First-principles data

formula & system & method & remark & result \\
\hline
β-Si3N4(10-10) with 4.5 NH2 and 4.5 NH per nm² & etch step (*N)3Si(NH2) + HF(g) → (*N)2SiF(NH2) + *NH (HF breaking the Si-N back bond), 1.32 nm² cell & r²SCAN+rVV10 & - & change in outward dipole moment per cell from the initial surface to the adsorbed products -0.12 e Å \\
amorphous In-Ga-Zn oxide (In:Ga:Zn = 4:2:3) & O atom (bonded to 1 Ga and 2 Zn; 3.63 Å from the defect) at an O vacancy with one H 2.8 Å away (charge -1; as H on metal; the missing O was bonded to 3 In; the metals nearest to the vacant site are In at 1.9 Å, In at 2.0 Å, In at 2.5 Å, In at 3.1 Å and In at 3.2 Å) & r2SCAN meta-GGA & such values missed their lab check; a learned potential made the glass; metals trap two of the electrons, and in HSE06 such forms are almost never as stable as charge +1 & ¹⁷O C_Q 4.92 MHz; EFG tensor asymmetry 0.68 \\
clean m-HfO$_{2}$(001) & B atom (bonded to 3 Cl, and to O of the surface) of intact adsorbed BCl3, surface coverage 0.95 nm⁻² & r²SCAN ΔSCF on r²SCAN+rVV10 geometries & its lab check passed, but had no case like this; the surface is metastable, as it has a lower form; at best metastable, as a reacted form is lower; a bond of the surface opens & B 1s binding energy (referenced to the vacuum level of the adsorbate-free surface, calibrated to one measured line) 198.66 eV \\
amorphous InGaZnO_x (In/Ga/Zn molar ratio 1/2/1) & O atom (bonded to 3 Ga; 2.73 Å from the defect) at an O vacancy holding two H (charge +2; as one H on metal and a hydroxyl; the missing O was bonded to 2 Ga and 1 Zn; nearest metals Ga at 1.6 Å, Zn at 2.7 Å, Ga at 2.8 Å, Ga at 2.8 Å and Ga at 3.1 Å) & LAK on r²SCAN geometries & such values missed their lab check; a learned potential made the glass & ¹⁷O C_Q 5.47 MHz \\
W & vacancy-mediated Zr diffusion on the W sublattice, path: the lowest for long-range travel & DFT (PBEsol) & this method missed its lab check & diffusion barrier at -1.5% volume change under isotropic (hydrostatic) strain 1.785 eV; diffusion barrier at +1.5% volume change under isotropic (hydrostatic) strain 1.748 eV; activation energy for migration in the most favorable orientation, (110) biaxial strain of -2% 1.706 eV; activation energy for migration in the most favorable orientation, (110) biaxial strain of +2% 1.703 eV; minimum hopping barrier among orientations at ε = -1% under uniaxial stress σ ∥ [100] 1.756 eV; minimum hopping barrier among orientations at ε = +1% under uniaxial stress σ ∥ [100] 1.750 eV \\
HBr-covered 4H-SiC(11$\bar{2}$0) (0.9 HBr per nm², starting from the bare surface) & surface area of 1.07 nm² per cell & r²SCAN+rVV10 & - & number of broken back bonds per cell 0 \\
Si–N bond cleavage in Si(OH)$_{2}$F-NHSiH$_{3}$ (a silicon nitride cluster model) by HF$_{2}$⁻ with NH$_{4}$⁺ in aqueous solution & explicit solvation by 3 extra waters, 1 molar etchant in preassociated form, associative channel & r²SCAN-D4/SMD//B3LYP-D4 & this method missed its lab check; the change with temperature is unreliable; ωB97M-V's Si-N barriers are far below those from measured etch rates & log₁₀(k$_{TST}$/s⁻¹) per bond (80 °C, [preassociated etchant] = 1 M) 6.4 \\
the reaction CH3CH2CH2* → CH3CHCH2* + H* on Si/Ti-terminated C54-TiSi2(131) (axes a < b < c) & - & RPBE//rev-vdW-DF2 & not checked against measurements & reaction energy relative to isolated adsorbed species, without coadsorbate interactions 0.30 eV \\